Simulation summary

* indium zinc oxide (amorphous, 1 In per 1 Zn), In atom (neighbours O at 2.11, 2.15, 2.26, 2.31 and 2.38 Å; nearest metal Zn at 2.92 Å; 5.19 Å from the defect) with the most spin in its sphere at an O vacancy holding one H (charge 0; as H on metal; the missing O was bonded to 2 In and 2 Zn; nearest metals In at 2.0 Å, Zn at 2.1 Å, In at 2.2 Å, Zn at 2.3 Å and Zn at 3.0 Å): HSE06 on r2SCAN geometries (remark: a learned potential made the glass; it may ionize in a larger cell; this form is never the stable one in HSE06) s-channel spin population in the atom's projector augmented-wave sphere 0.077 electrons, p-orbital spin population in the atom's PAW sphere 0.059 electrons, d-orbital spin population in the atom's PAW sphere 0.013 electrons
* a-InGaZnO4 cooled at a rate of 270 × 10¹² K/s, In atom (neighbours O at 2.03, 2.18, 2.19, 2.20, 2.23 and 2.28 Å; nearest metal Ga at 3.11 Å; 4.41 Å from the defect) at an O vacancy holding one H (charge 0; as H on metal; the missing O was bonded to 2 In and 1 Ga; nearest metals In at 2.0 Å, Zn at 2.2 Å, Zn at 2.6 Å, Zn at 2.7 Å and Ga at 2.9 Å): DFT-r2SCAN (remark: a learned potential made the glass; it may ionize in a larger cell) s-channel spin population in the atom's projector augmented-wave sphere 0.004 electrons, p-orbital spin population in the atom's PAW sphere 0.002 electrons, d-orbital spin population in the atom's PAW sphere 0.001 electrons
* gallium zinc oxide (amorphous, 1 Ga per 2 Zn), Zn atom (neighbours O at 1.95, 1.97, 1.97 and 1.98 Å; nearest metal Zn at 2.85 Å; 3.56 Å from the defect) at interstitial H (charge 0; as H on metal; nearest metals Zn at 1.7 Å, Zn at 1.9 Å, Ga at 2.9 Å, Zn at 3.6 Å and Ga at 3.7 Å): DFT-r2SCAN (remark: a learned potential made the glass; the structure isn't a minimum in HSE06; this form is never the stable one in HSE06) s-channel spin population in the atom's projector augmented-wave sphere -0.001 electrons, p-orbital spin population in the atom's PAW sphere -0.001 electrons, d-orbital spin population in the atom's PAW sphere 0.003 electrons
* amorphous InGaZnO_x (In/Ga/Zn molar ratio 1/3/6), In atom (neighbours O at 2.13, 2.13, 2.15, 2.16, 2.23 and 2.27 Å; nearest metal Zn at 3.07 Å; 3.29 Å from the defect) at an O vacancy holding one H (charge 0; as H on metal; the missing O was bonded to 1 Ga and 3 Zn; nearest metals Ga at 1.8 Å, Zn at 2.0 Å, Zn at 2.0 Å, Zn at 2.6 Å and In at 3.3 Å): LAK on r2SCAN geometries (remark: a learned potential made the glass; this form is never the stable one in HSE06) s-channel spin population in the atom's projector augmented-wave sphere 0.002 electrons, p-orbital spin population in the atom's PAW sphere 0.001 electrons, d-orbital spin population in the atom's PAW sphere 0.001 electrons
* amorphous InGaZnO_x (In/Ga/Zn molar ratio 1/1/2), In atom (neighbours O at 2.05, 2.13, 2.13, 2.14 and 2.21 Å; nearest metal In at 3.04 Å; 5.75 Å from the defect) at an O vacancy holding two H (charge +1; as H2; the missing O was bonded to 2 In and 2 Zn; nearest metals In at 2.1 Å, Zn at 2.3 Å, In at 2.6 Å, Zn at 3.0 Å and Ga at 3.4 Å): HSE06 on r2SCAN geometries (remark: a learned potential made the glass; it may ionize in a larger cell; this form is never the stable one in HSE06) s-channel spin population in the atom's projector augmented-wave sphere 0.004 electrons, p-orbital spin population in the atom's PAW sphere 0.001 electrons, d-orbital spin population in the atom's PAW sphere 0.001 electrons
* gallium zinc oxide (amorphous, 1 Ga per 5 Zn), O atom (neighbours Ga at 1.85 Å (which has 3 O), Zn at 1.96 Å (4 O), Zn at 2.02 Å (4 O); 2.94 Å from the defect) at an O vacancy (charge +1; the missing O was bonded to 1 Ga and 2 Zn; nearest metals Ga at 1.7 Å, Zn at 1.9 Å, Zn at 2.3 Å, Zn at 3.3 Å and Zn at 3.6 Å): LAK on r2SCAN geometries (remark: a learned potential made the glass; the structure isn't a minimum in HSE06; this form is never the stable one in HSE06) s-channel spin population in the atom's projector augmented-wave sphere 0.004 electrons, p-orbital spin population in the atom's PAW sphere 0.052 electrons
* amorphous InGaZnO_x (In/Ga/Zn molar ratio 1/2/1), In atom (neighbours O at 2.18, 2.19, 2.19, 2.22, 2.23 and 2.23 Å; nearest metal Ga at 3.12 Å; 3.92 Å from the defect) at an O vacancy holding one H (charge 0; as H on metal; the missing O was bonded to 1 In and 2 Ga; nearest metals In at 1.5 Å, Ga at 1.8 Å, Zn at 2.3 Å, Ga at 2.8 Å and Zn at 3.7 Å): DFT-r2SCAN (remark: a learned potential made the glass; this form is never the stable one in HSE06) s-channel spin population in the atom's projector augmented-wave sphere -0.001 electrons, p-orbital spin population in the atom's PAW sphere -0.001 electrons, d-orbital spin population in the atom's PAW sphere 0.000 electrons
* indium zinc oxide (amorphous, 1 In per 5 Zn), In atom (neighbours O at 2.11, 2.16, 2.17, 2.34, 2.35 and 2.43 Å; nearest metal Zn at 2.99 Å; 4.33 Å from the defect) at an O vacancy (charge +1; the missing O was bonded to 3 In; nearest metals In at 1.9 Å, In at 2.2 Å, In at 2.9 Å, Zn at 3.1 Å and Zn at 3.2 Å): DFT-r2SCAN (remark: a learned potential made the glass; it may ionize in a larger cell; this form is never the stable one in HSE06) s-channel spin population in the atom's projector augmented-wave sphere 0.003 electrons, p-orbital spin population in the atom's PAW sphere 0.001 electrons, d-orbital spin population in the atom's PAW sphere 0.000 electrons